Q: What does TASK give for Mg₄KPAs₂ (space group P4/mmm, No. 123) (under 3 GPa)?
A: The average electron effective mass is 0.34 m₀.

Q: What does HSE06 give for Hf2W7 (space group P-3m1)?
A: The calculated band-gap energy is 0.00 eV.

Q: What does AK13 give for C9H5N (space group P-1) (remark: doubtful)?
A: The average electron effective mass is 4.55 m₀.

Task: estimate the vdW-DF2 result for PtSe₂ (space group R3̄m, No. 166).
Answer: heat of formation -0.34 eV atom⁻¹

Q: What does r²SCAN give for RhKCs₂Cl₆ (space group Fm3̄m, No. 225)?
A: The onset energy of strong light absorption (abs. coeff. 10/μm) is 3.633 eV, the reflectivity R(λ = 589 nm) is 10.17 %, the real refractive index (589 nm) is 1.936, the imaginary refractive index (589 nm) is 0.001, the real refractive index (193 nm) is 1.627 and the imaginary refractive index (193 nm) is 0.045.

Q: What does r²SCAN give for CaCsI₃ (space group Cmcm, No. 63)?
A: The average electron effective mass is 0.66 m₀.

Task: estimate the PET-OMat-S (machine-learned potential) result for NiCoTi₂ (space group I4/mmm, No. 139) (remark: without LO-TO splitting).
Answer: highest Γ-point phonon frequency 293 cm-1

Task: estimate the PET-MAD-S 1.6 (machine-learned potential) result for ZrAu₃NaTe₄ (space group P4̄2m, No. 111) (remark: without LO-TO splitting).
Answer: highest Γ-point phonon frequency 245 cm-1

Q: What does EAM (force field) give for TiPt2Al (space group P4/mmm) (remark: doubtful: it relaxed to a cell whose proportions differ from the given one's by over 8%)?
A: The V/N is 15.6 A^3/atom.

Task: estimate the HISS result for PbGe₃SSe₃ (space group Cm, No. 8) (-2.25% [010] uniaxial strain).
Answer: V/N 24.7 A^3/atom

Q: What does PBEsol give for HgAg₃Se₂ (space group R32, No. 155)?
A: The calculated band-gap energy is 0.00 eV.

Task: estimate the r²SCAN result for GeIrF₆ (space group R3̄, No. 148).
Answer: heat of formation -1.84 eV atom⁻¹